- CaGaPb (space group P63/mmc): AM05 (remark: doubtful: it includes the strain energy of another functional's geometry) enthalpy of formation -0.43 eV atom⁻¹
- Pb3SnS2Se2 (space group Pmm2, orthorhombic): SOGGA enthalpy of formation -0.49 eV atom⁻¹